DFT results

At the r²SCAN level, Y₂Pd₂Cu (Immm, orthorhombic) shows a R at λ = 450 nm of 46 %, a R at λ = 550 nm of 50 %, a R at λ = 633 nm of 53 % and a R at λ = 650 nm of 54 %.

At the r2SCAN shifted to the HSE06 gap level, CaPdIrO6 (P-31c) shows a n(0) of 2.69, an ε_∞ of 7.25, a refractive index at 589 nm of 3.51, a Δn (long-wavelength limit) of 0.319, a Δn(589 nm) of 0.006 and an optical absorption edge at 1 μm⁻¹ (direct transitions only) of 2.02 eV.

According to HSE06, Na₂LiUS₄ (P2/m, monoclinic) has a calculated band gap of 2.29 eV.

At the r²SCAN level, SrCa8Pd6 (R-3) shows an unscreened plasma energy of the conduction electrons of 2.92 eV, a minimum Drude plasma frequency over polarization directions of 2.78 eV, an energy of the lowest plasmon mode of 9.29 eV, a −Re(ε)/Im(ε) at a wavelength of 633 nm of 0.74, a percentage of solar radiation absorbed by an opaque slab of 39 % and a visible light transmission (VLT) through a 10 nm film of 46 %.

According to r2SCAN shifted to the HSE06 gap, Cs2Be3Se4 (Ibam) has a n(0) of 2.16, an ε_∞ of 4.66, a refractive index at 589 nm of 2.23, a Δn (long-wavelength limit) of 0.043, a Δn(589 nm) of 0.048 and an Abbe's number of 22.

At the r²SCAN level, Ti₃Nb₂Al₃ (Immm, orthorhombic) shows a formation enthalpy of -0.33 eV per atom.

According to r²SCAN, LiIrF5 (C2/c) has a calculated direct gap E_g^dir of 0.70 eV.

According to r2SCAN+rVV10, CrPSeS₃ (C2/m, monoclinic) has a max. atomic-sphere spin moment m_s of 2.72 μB.

According to r2SCAN shifted to the HSE06 gap + spin-orbit coupling, SrUSn₂S₆ (R3, rhombohedral) has a n(0) of 3.14, an ε_∞ of 9.87, a refractive index at 589 nm of 2.79, a Δn (long-wavelength limit) of 0.372, a Δn(589 nm) of 0.189 and an optical absorption edge at 1 μm⁻¹ (direct transitions only) of 1.30 eV.

According to r2SCAN+U+rVV10, AgMn₅Br₁₂ (C2/m, monoclinic) has an in-plane electron effective mass of 3.7 m0, an electron effective mass for density of states calculations of 5.2 m0, a N_c at room temperature of 3e+20 per cm³, an energy difference from the first conduction band to the next with the same spin of 3.36 eV, a hole effective mass of 4.1 m0 and an in-plane effective mass of holes of 2.9 m0.

According to r2SCAN+rVV10, Rb₂SnCl₄F₂ (C2/m, monoclinic) has a Rb 4p electron count per atom (filled states) of 6.0, an occupied Rb 4p band center relative to the valence band maximum of -8.27 eV, a Sn 5s electron count per atom (filled states) of 0.8, an occupied Sn 5s band center relative to the valence band maximum of -6.92 eV, a Sn 5p electron count per atom (filled states) of 0.9 and an occupied Sn 5p band center relative to the valence band maximum of -3.36 eV.

At the r²SCAN level, ordered Rb₀.₇₅Na₀.₂₅Pb (Cmcm, orthorhombic) shows a formation enthalpy of -0.35 eV per atom.

At the r²SCAN level, Zr2C (Pnma) shows an average Bader volume of Zr of 18.1 Å3 and an average Bader volume of C of 15.8 Å3.

According to r2SCAN+rVV10, Sr3Mg2Bi4 (C2/m) has an ε″ (interband, 3 eV) of 18 and an ε″ (interband, 5 eV) of 6.4.

At the r²SCAN level, YRuP (P-62m) shows an ε″ (interband, 0.5 eV) of 5.0, an ε″ (interband, 0.75 eV) of 8.0, an ε″ (interband, 1 eV) of 8.9, an ε″ (interband, 1.25 eV) of 11, an ε″ (interband, 1.5 eV) of 15 and an ε″ (interband, 2 eV) of 18.

According to r²SCAN, CuGa₃Cr₈Se₁₆ (P-4m2, tetragonal) has an occupied Cr 3d band centre relative to E_F of -3.02 eV, a Se 4p electron count per atom (filled states) of 4.6 and an occupied Se 4p band centre relative to E_F of -4.02 eV.

According to r²SCAN, SrPtGa (P6₃/mmc, hexagonal) has a N_4d(E_F) of Sr in states/(eV·Sr atom) of 0.42, a N_5d(E_F) of Pt in states/(eV·Pt atom) of 0.25, a N_4s(E_F) of Ga in states/(eV·Ga atom) of 0.063 and a N_4p(E_F) of Ga in states/(eV·Ga atom) of 0.78.

At the r²SCAN level, HfZrCTe (P6₃mc, hexagonal) shows a Hf–C nearest-neighbor distance of 2.33 angstrom, a Zr–C nearest-neighbor distance of 2.38 angstrom and a Hf–Te nearest-neighbor distance of 2.94 angstrom.

According to r2SCAN+rVV10, Sn₂BiSb (R-3m, rhombohedral) has a L* of 96, an a* coordinate in CIELAB color space of 0.00, a CIELAB b* (+ yellow, − blue) of 0.00 and a metric chroma C*_ab of 0.00.

According to r2SCAN+U, Pb₂AcFeO₆ (R3, rhombohedral) has a m_e* of 1.00 m0.

At the r2SCAN+rVV10 level, Rb₃La₃PaSe₈ (R-3m, rhombohedral) shows a m_e* of 1.90 m0.

At the r²SCAN level, TaCrGe (Pnma, orthorhombic) shows an average Bader charge of Ta of 0.96 e, an average Bader charge of Cr of 0.45 e and an average Bader charge of Ge of -1.41 e.

At the r²SCAN level, AgMn4S8 (F-43m) shows a m(Ag) of -0.07 μB and a m(Mn) of 3.32 μB.

At the r²SCAN level, NiPt₃ (C2/m, monoclinic) shows a Ni 3d electron count per atom (filled states) of 8.6, an occupied Ni 3d band centre relative to E_F of -2.28 eV, a Pt 5d electron count per atom (filled states) of 9.0 and an occupied Pt 5d band centre relative to E_F of -3.53 eV.